Calculated properties

Compound  Symmetry  Method  Interband ε2 at 3 eV  Interband ε2 at 5 eV
TiV2Sn  P42/mmc  DFT-r2SCAN  17  8.4